DFT results

| formula | space group | system | functional | remark | result |
|---|---|---|---|---|---|
| wurtzite AlN | - | P at the Al position, total magnetic moment 1 μB for q = +1 and 0 μB for q = 0, metastable configuration at q = +1 | DD-r²SCAN | one charge is never the lowest (negative U); such values missed their lab check | photoluminescence linewidth at 0 K for recombination of a conduction-band electron with the defect in charge state +1 0.68 eV; emission bandwidth at 0 K for hole capture by a center of charge 0 0.59 eV |
| GaAlSb2 | P-4m2 | Er on Ga's site, an ordered alloy, with the pure elements as reservoirs | r²SCAN+rVV10 with HSE06 band edges | the guest's 4f shell is frozen; not checked against measurements | formation energy for EF in the middle of the band gap -0.19 eV; most stable charge state with the Fermi level at midgap 0.00 e |
| the reaction Ru(CH2CHCHCH2)(PhEt)* → Ru(CH2CHCHCH2)* + PhEt* on Ru(10-15) precovered with 5.9 CO per nm² | - | 1.69 nm² cell, PhEt: ethylbenzene | harmonic transition-state theory on rev-vdW-DF2 | this method missed its lab check on clean surfaces' barriers; any barrier to entering the layer is left out; the saddle is mainly another motion than the bond's breaking; may be too fast, as any rise to the separated fragments isn't counted | log10 of the probability of reaction per impinging gas molecule at 300 °C, provided the layer does not block it 0.0 |
| O-adsorbed InP(110) (θ = 24.5 O/nm², initially adsorbate-free surface) | - | removal of one surface atom as PO(g), cell area 1.47 nm² | HSE06//r²SCAN+rVV10 | not checked against measurements; a rebuilt layer, which a real surface needn't reach; an upper bound | removal energy of the most easily removed site found, with surface species providing any ligands 8.41 eV |
| non-crystalline In-Ga oxide of metal composition In:Ga = 2:1 | - | hydroxyl's O at interstitial H (charge -1; with two electrons trapped on metals) | DFT-r2SCAN | such values missed their lab check; a learned potential made the glass; most sites may ionize in a larger cell; some sites aren't minima in HSE06; some sites include a lasting rearrangement of the glass; most sites are probably less stable than at charge +1 | magnitude of the ¹⁷O quadrupole coupling constant C_Q (e²qQ/h), mean of 14 sites bonded to 3 In 4.89 MHz; mean magnitude of the ¹⁷O quadrupolar coupling constant C_Q over the 4 sites coordinated by 1 In and 1 Ga 5.80 MHz |
| non-crystalline Ga-Zn oxide of metal composition Ga:Zn = 2:1 | - | O atom (bonded to 2 Ga and 1 Zn; 3.09 Å from the defect) at an O vacancy (charge 0; the missing O was bonded to 3 Ga; nearest metals Ga at 1.4 Å, Ga at 1.9 Å, Ga at 2.7 Å, Zn at 3.2 Å and Ga at 3.5 Å) | DFT-r2SCAN | such values missed their lab check; a learned potential made the glass | ¹⁷O quadrupolar coupling constant C_Q 5.05 MHz; EFG asymmetry parameter η 0.73 |
| In grain-boundary diffusion in fcc Rh along the Σ5 (310)[001] symmetric tilt boundary | - | - | RPBE | the same calculation in r2SCAN missed its lab check | migration energy of the In–vacancy pair on Rh sites along [001] 1.48 eV; migration energy of the In–vacancy pair on Rh sites along [1-30] 1.41 eV |
| the gas-phase dissociation Hf(OMe)4(SMe2)⁺ → Hf(OMe)3(SMe2)⁺ + OCH3 | - | - | ωB97M-V//ωB97X-D3(BJ) | not checked against measurements | 0 K dissociation energy 1.34 eV |
| Nb(CH3) adsorbed on silicon-terminated NbSi2(10-12) after deposition of 9.8 at./nm² of silicon | - | A = 1.53 nm² | RPBE//rev-vdW-DF2 | the same calculation in rev-vdW-DF2 missed its lab check on clean surfaces | formation energy referenced to solid Nb and gas-phase CH4 and H2 -0.21 eV; change in adsorption energy relative to the clean surface (positive = weaker binding) -0.56 eV |
| hexagonal NV | P-6m2, hexagonal | vacancy-assisted Ti migration, at a V lattice site with a paired V vacancy, rich limits bounded by the pure elements or by spontaneously forming vacancies, no competing compounds included | RPBE on r²SCAN geometries | the same calculation in r2SCAN missed its lab check; diffusion in real samples may be far faster | Ea for diffusion, equilibrium cv, V-rich 6.15 eV; Ea for diffusion, equilibrium cv, N-rich 4.20 eV |
| substrate-free ZrO2 film with a thickness of 6 cation layers, cut parallel to the (001) plane of the polar Pca21 crystal | - | polar axis along c, 1×2 cell of 53 Å² with 2 Nd on Zr sites in the middle layers, 1 O vacancy, and 2 each of OH⁻ added on the positive face and H⁺ on the negative face | one-shot HSE06 on r²SCAN+rVV10 orbitals and geometries | not checked against measurements; sensitive to the arrangement of H; the k-mesh can miss a band edge; 4f levels left out | ionisation energy of the positively polarised face 7.25 eV; ionization potential (IP) of the negative polar face 7.78 eV; χ (P⁺ surface) 2.10 eV; EA of the negatively polarized surface 2.62 eV; calculated band gap Eg (counting any surface states) 5.15 eV |
| amorphous mixed oxide of indium, gallium and zinc in the atomic proportions 1:3:2 | - | Ga atom (bonded to 4 O; 1.86 Å from the defect) at an O vacancy (charge +2; the missing O was bonded to 3 Ga; nearest metals Ga at 1.9 Å, Ga at 2.1 Å, Ga at 2.4 Å, Ga at 3.3 Å and Ga at 3.3 Å) | LAK on r²SCAN geometries | such values missed their lab check; a learned potential made the glass; includes a lasting rearrangement of the glass | ⁷¹Ga quadrupolar coupling constant C_Q 26.8 MHz |
| beta-N4Si3 | - | Mg at the Si position adjacent to Ti at the Si position, spin-polarized, total moment 1 μB at charge state +1 and 0 μB at charge state 0 | DFT-HSE06 | such values missed their lab check | effective vibrational quantum ħΩ at charge +1 along the generalized coordinate Q between charge states +1 and 0 54 meV; reorganization energy in charge state 0, from the optimized geometry of charge state +1 0.84 eV; Huang-Rhys parameter for charge state 0, from the relaxed geometry of charge state +1 11; effective vibrational quantum ħΩ at charge 0 along the generalized coordinate Q between charge states +1 and 0 67 meV; photoluminescence linewidth at 0 K for recombination of a conduction-band electron with the defect in charge state +1 0.64 eV |
| bimolecular gas-phase exchange Ti(CH3)Cl3 + SiCl4 → TiCl4 + SiCl3CH3 | - | - | ωB97X-D3(BJ) | - | molar reaction entropy ΔrS at T = 298 K and p = 1 bar -4.5 J/(mol K); ZPE correction to ΔH_rxn 5.0 kJ/mol |
| am-Ga2O3 | - | O atom (bonded to 3 Ga; 2.59 Å from the defect) (the higher in coupling of 2 such) at an O vacancy holding one H (charge -1; as H on metal; the missing O was bonded to 3 Ga; nearest metals Ga at 1.9 Å, Ga at 2.0 Å, Ga at 2.2 Å, Ga at 3.0 Å and Ga at 3.2 Å) | DFT-r2SCAN | such values missed their lab check; a learned potential made the glass; metals trap two of the electrons | ¹⁷O quadrupolar coupling constant C_Q 5.53 MHz; EFG asymmetry parameter η 0.61 |
| 2H-Se2W | - | Nb at the W position adjacent to a H interstitial, 2H polytype, at the measured lattice, charge 0, atom: Se with 2 W at 2.53 Å and 1 Nb at 2.55 Å, 2.6 Å from the defect | PBEsol ΔSCF on r²SCAN geometries | such values missed their lab check, which had only other elements | Se 3d core-level shift relative to the perfect crystal -0.23 eV |
| V_O–Al complex (2 Al in place of 2 Hf adjacent to the vacancy) near the HfO2/In2O3 interface (both amorphous) | - | at a depth of 2.0 Å in amorphous HfO2 from interface 1 | DFT-HSE06 | one site in one model; a metastable level; the defect moves or rebonds away from this site; includes a wider rearrangement of the stack; involves a charge at which the stack's own anions bond to each other; this method missed its lab check | (+2/+1) charge transition level above the VBM of amorphous In2O3 1.79 eV |
| zircon-type HfO4Si | - | N at the O position adjacent to P at the Si position, charge +1, spin 1/2, about Cs symmetry, nucleus: O with 1 P at 1.54 Å and 2 Hf at 2.18 to 2.42 Å, 2.42 Å from the atom with the most spin | r²SCAN on HSE06 geometries | in a test radical the isotropic part was over 25% off the all-electron value | ¹⁷O A_iso -0.17 MHz; ¹⁷O anisotropic HFCC A_aniso (A∥ = A_iso + 2A_aniso) -3.99 MHz |
| amorphous mixed oxide of indium, gallium and zinc in the atomic proportions 4:2:3 | - | O atom (bonded to 2 In and 2 Zn; 3.19 Å from the defect) at an O vacancy (charge 0; the missing O was bonded to 1 In, 1 Ga and 1 Zn; nearest metals Ga at 1.7 Å, Zn at 1.9 Å, In at 2.4 Å, Zn at 3.0 Å and Zn at 3.5 Å) | HSE06 on r²SCAN geometries | such values missed their lab check; a learned potential made the glass | ¹⁷O quadrupolar coupling constant C_Q -2.74 MHz |
| HfO4Zr | Pc, monoclinic | Al at the Zr position, spin-polarized, total moment 1 μB at charge state 0 and 0 μB at charge state -1 | DD-r²SCAN | the same atoms are lower as another defect; such values missed their lab check | vertical photoluminescence energy for electron capture at charge 0 3.32 eV; Franck-Condon photoionization energy for electron release from charge -1 6.24 eV |
| hexagonal MoP | P-6m2, hexagonal | Ni at the P position, chemical potentials bounded by the elemental phases or spontaneous vacancy formation, competing compounds not considered | DFT-r2SCAN | not checked against measurements | solution energy of Ni under Mo-rich conditions, relative to bulk Ni 1.29 eV; solution energy of Ni under P-rich conditions, relative to bulk Ni 2.70 eV |
| aqueous-phase hydrolysis of the In-O linkage by water in the In(OH)F(H2O)-OIn(OH)2(H2O) cluster representing In2O3 | - | neat H₂O, hydrolytic route, 3 added explicit H₂O | ωB97M-V/C-PCM//B3LYP-D4 | this method missed its lab check; the metal has fewer neighbors than in many solids, so may react far more easily than its film; the metal may hold too few waters; ωB97M-V's barriers on metals are below measured ones; forms with a further bridge, which can be much lower, were left out | Gibbs free energy barrier at 25 °C (largest rise from the reactants or any preceding minimum) 39.1 kJ/mol; base-10 logarithm of the per-bond Eyring rate (s⁻¹) in neat water at 25 °C 5.9 |
| Si-Si bond-breaking attack of HF2⁻(aq) on the Si(OH)3-SiH3 cluster model of silicon | - | 6 additional explicit water molecules, 1 M etchant, associative mechanism | ωB97M-V/SMD//B3LYP-D4 | this method missed its lab check | free energy ΔG of the reaction intermediate referenced to infinitely separated reactants (adduct, 25 °C) 32.7 kJ/mol |
| amorphous mixed oxide of indium, gallium and zinc in the atomic proportions 5:1:3 | - | O atom (bonded to 4 In at 2.07 to 2.47 Å), melt-quench model no. 6, without defects | HSE06 on r²SCAN geometries | such values missed their lab check; a learned potential made the glass | ¹⁷O quadrupolar coupling constant C_Q -3.75 MHz |
| cubic C | Fd-3m, cubic | As on a lattice site adjacent to Mg on a lattice site, charge 0, spin 1/2, about C3v symmetry, nucleus: C with 4 C at 1.52 to 1.55 Å, 2.79 Å from the atom with the most spin, mean of 3 alike | DFT-HSE06 | - | ¹³C hyperfine A-tensor eigenvalue closest to zero 7.22 MHz; ¹³C hyperfine principal value A2 (intermediate in magnitude) 7.31 MHz; largest-magnitude principal value of the ¹³C hyperfine tensor 12.6 MHz; part of the ¹³C hyperfine constant a_iso due to core-electron spin polarization -1.60 MHz |
| gas-phase dissociative ionization e⁻ + Ru(NH2)(hfac)(CO)2 → Ru(NH2)(hfac)(CO)⁺ + CO + 2 e⁻ | - | hfac: hexafluoroacetylacetonato | B2GP-PLYP-D3(BJ)//ωB97X-D3(BJ) | not checked against measurements | thermochemical threshold at 0 K 9.79 eV |
| cubic Mo | Im-3m, cubic | free-standing (110) nanofilm (thickness 2.9 nm), 13 layers of atoms, upper face decorated with ordered fluorine adatoms (7.1 nm⁻²), J ∥ [1-1-1], T = 300 K | RPBE on rescaled r²SCAN geometries | not checked against measurements | ballistic conductance normalised to width 39.7 G₀/nm; conductance per unit cross-section in the ballistic limit 1.05 ×10¹⁵ S/m²; (G_bal/A)/(G_bal/A)_bulk 0.863; conductivity normalised by its bulk value at the same constant τ 0.678; ballistic conductance normalized to the clean-film value in the same crystallographic direction 0.837 |
| trigonal Al3Ni2 | P-3m1, trigonal | N interstitial adjacent to a vacant Al site, Al vacancy on the 2d site | DFT-r2SCAN | only metastable, as the same atoms are lower as a pair | relaxation volume V_rel calculated with a supercell of 180 lattice sites 2.5 Å³; shortest defect–Ni distance 1.83 Å; offset of the N atom from the centre of the vacant lattice site 1.82 Å; net atomic charge of the N defect atom from Bader analysis -2.04 e |
| aqueous Al(OH)F(H2O)-OAl(OH)2(H2O) + HCl reaction (Al–O cleavage, Al2O3 cluster model) | - | 3 additional explicit water molecules, 1 M preassociated etchant, incoming ligand binds to the metal first | B3LYP-D4/C-PCM | this method missed its lab check; the metal has fewer neighbors than in many solids, so may react far more easily than its film; the metal may hold too few waters; ωB97M-V's barriers on metals are below measured ones; forms with a further bridge, which can be much lower, were left out | Gibbs energy change at 25 °C on going from the structure at the foot of the ωB97M-V barrier to the one at its top 69.0 kJ/mol |
| hydroxylated anatase TiO2(001), with 4.7 terminal OH per nm² | - | surface Ti atom (bonded to 6 O; 1.5 Å below the adsorbate-free surface's top heavy atom) beside intact adsorbed ClF3, coverage 0.78 per nm² | PBEsol ΔSCF on r²SCAN+rVV10 geometries | its lab check passed, but had no case like this; the real surface's full reconstruction is left out; partly dissociated, with a bond stretched by over 18%; its calibration, in a metal, may not carry over; less sure for a transition metal in a compound | EB(Ti 2p3/2) (adsorbate-free surface E_vac = 0, calibrated to one experimental line) 463.01 eV |
| wurtzite ZnO | P63mc | Pd on Zn's site, charge +1, 3 unpaired electrons, no free-carrier scattering, 1e20 defects/cm³, averaged over directions | HSE06 (partly with r²SCAN force constants) + T-matrix and Boltzmann transport | the same calculation in r2SCAN missed its lab check on dopants that give free carriers; the defect's scattering is probably a little low; leaves out scattering by the defect's spin or reorientation | phonon thermal conductivity at 300 K with defect-induced force-constant changes but no mass difference 47.2 W/m·K |
| interstitial hydrogen in amorphous indium gallium zinc oxide (In:Ga:Zn = 1:1:4) | - | model 1 (156 atoms/cell) | DD-PBE0 + transition-state theory with r²SCAN prefactors | a learned potential made the glass; the activation energy is too high, to judge by measurements | base-10 logarithm of the diffusivity prefactor D0 in cm²/s in the +1 charge state, 100–400 °C -1.4 |